Calculated properties

| formula | symmetry | theory | remark | E_f [eV atom⁻¹] | expt. |
|---|---|---|---|---|---|
| KHgAs | P63/mmc, #194 | MACE-MPA-0 (machine-learned potential) | - | -0.35 | - |
| Hg2SSe | P3m1 | PET-MAD-S 1.6 (machine-learned potential) | - | -0.23 | - |
| MoO2 | I41/amd, #141 | DFT-LDA | doubtful: it includes the strain energy of another functional's geometry | -2.00 | MoO2 (P21/c): formation enthalpy -588.9 kJ/mol (298 K) |
| ordered W0.5Mo0.5N | P3m1, #156 | DFT-LDA | doubtful: it includes the strain energy of another functional's geometry | -0.49 | - |